DFT results

rSCAN predicts that Br4LiNaRb2 (P4mm, #99) (remark: doubtful: it includes the strain energy of another functional's geometry) has an energy of mixing from RbLiBr2 and RbNaBr2 in the P4/nmm structure of 4.102 meV/atom.
LDA gives Se4Te3Y4 (C2/m, #12) (remark: doubtful) a hole mass (harmonic mean over directions) of 0.309 m_e.
evGW0@r2SCAN gives Al4As2NP (I-4, #82) a calculated smallest direct gap of 1.825 eV.
r2SCAN gives MoRu3 (P6_3/mmc, #194) a density of states within about 0.2 eV of the Fermi level of 0.973 states/eV per atom.
r2SCAN predicts that SnZr3 (Cmcm, #63) has a density of states within about 0.2 eV of the Fermi level of 0.710 states/eV per atom.
LDA predicts that Al2CaS4 (I422, #97) has a volume of 20.3 Å³ per atom.
PET-MAD-S 1.6 (machine-learned potential) predicts that TiAlTa2C4 (P2/m) has a bulk modulus of 271 GPa.
DD-RSH-CAM gives Al2GaNP2 (Imm2, #44) a calculated smallest direct gap of 1.587 eV.
HSE06+D3(BJ) predicts that N2O (Pnma, #62) has a calculated smallest direct gap of 7.883 eV.
HSE06 gives Cd3Hg2SeTe4 (R3m, #160) (-1.6% (10-10) biaxial strain) a calculated smallest direct gap of 0.611 eV, an energy relative to the unstrained cell of 3.590 meV/atom and a mean in-plane stress, positive in tension of -1.059 GPa.
LAK predicts that HfZrGeP (R3m) has a density of states within about 0.2 eV of the Fermi level of 0.641 states/eV per atom and a mean Fermi velocity of 3.089 10⁵ m/s.
PBEsol gives Ti2TaVGe2 (P-4m2) (remark: doubtful: the cell is unstable against strain in DFT) an elastic constant C11 of 186.3 GPa, an elastic constant C12 of 202.0 GPa, an elastic constant C13 of 88.85 GPa, an elastic constant C33 of 338.9 GPa and an elastic constant C44 of 75.87 GPa.
PET-MAD-S 1.6 (machine-learned potential) gives CuMo5NbPt (Pmm2, #25) a formation energy of -0.03 eV per atom.
SevenNet-l3i5 (machine-learned potential) predicts that BaEu4Y (P4/mmm, #123) has a volume of 43.9 Å³ per atom.
PBEsol predicts that Bi2FInO4 (C2/m, #12) has a mean electron effective mass of 0.47 electron masses.
OFR2 gives Cu2ZrP2 (P-3m1) a formation energy of -0.72 eV per atom.
LDA predicts that B1 InN (-1% uniaxial strain parallel to [111]) has an energy relative to the unstrained cell of 1.147 meV/atom and a uniaxial stress, positive in tension of -3.091 GPa.
PBEsol predicts that LuOH (R-3m) has a hole mass (harmonic mean over directions) of 0.741 m_e, a shear modulus (Hill average) of 63.12 GPa, a Young's modulus (Hill average) of 162.3 GPa, an elastic constant C11 of 228.3 GPa and an elastic constant C12 of 103.5 GPa.
r2SCAN gives ordered Ga0.25Al0.75N (Amm2, #38) (-1.5% (001) biaxial strain) a longest distance from Ga to its first shell of neighbours of 1.939 Å and a strain normal to the (001) plane of 1.558 %.
r2SCAN+D3(BJ)-ATM predicts that CH5NO2 (Pc, #7) has a volume of 8.5 Å³ per atom.
PBEsol0 predicts that InLaO3 (P6_3/mmc, #194) (at 8 GPa) has a calculated smallest direct gap of 4.849 eV.
HSE06 gives HfRh2Ta (P-1, #2) a bulk modulus of 218 GPa.
LAK gives AlAsIn3P2Sb (P1, #1) (remark: doubtful: it includes the strain energy of another functional's geometry) an energy of mixing from In4P2AsSb and Al4P2AsSb in the I-4 structure of 5.590 meV/atom.
r2SCAN predicts that Nb2O5 (C2/m, #12) has a longest distance from Nb to its first shell of neighbours of 2.138 Å.
rVV10 predicts that CN2OS2 (P2_12_12_1, #19) has a shear modulus (Hill average) of 5.42 GPa, a Young's modulus (Hill average) of 14.31 GPa and a Poisson's ratio (Hill average) of 0.321.
PBEsol predicts that CrIn2N3 (C2/m, #12) (remark: doubtful: the gap is so narrow that the bands may be inverted) has a mean electron effective mass of 0.33 electron masses.
r2SCAN gives Ti5Pb (Cmmm) a density of states within about 0.2 eV of the Fermi level of 1.131 states/eV per atom.
r2SCAN+rVV10 predicts that Mg3Zn2Te5 (I-4m2) has a volume of 31.2 Å³ per atom.
r2SCAN predicts that CoGa2Ni (P4/mmm, #123) (remark: without LO-TO splitting) has a highest zone-center phonon frequency of 268 cm⁻¹.
HSE06 gives Pb3SeSn2Te4 (R-3m, #166) (+1.6% (11-20) biaxial strain, out-of-plane dimension fixed) a mean distance to the nearest neighbour of 3.187 Å, a shortest distance from Se to its first shell of neighbours of 3.131 Å and a longest distance from Se to its first shell of neighbours of 3.175 Å.
DD-RSH-CAM predicts that Ag2CuPS4 (I-4, #82) has a calculated smallest direct gap of 2.941 eV.
r2SCAN gives SrGeSb2O8 (C2/m) a calculated smallest direct gap of 2.531 eV.